DFT results

[DFT (PBEsol)] Al5NAs3Sb [P1], Si substituting for Sb, 1 in 4 (remark: doubtful): substitution energy = 0.53 eV
[MACE-MPA-0 (machine-learned potential)] CuLuO2 [P6_3/mmc], strontium dopant on a lutetium site (Sr_{Lu}), 1 in 8: substitution energy = 3.20 eV
[PET-OMAD-S (machine-learned potential)] IrTi2Ge2 [C2/m], arsenic dopant on a germanium site (As_{Ge}) (4-fold site), 1 in 12: substitution energy = 0.22 eV
[DFT (PBEsol)] HgCu2SiSe2Te2 [C2], antimony dopant on a tellurium site (Sb_{Te}), 1 in 8: substitution energy = 0.71 eV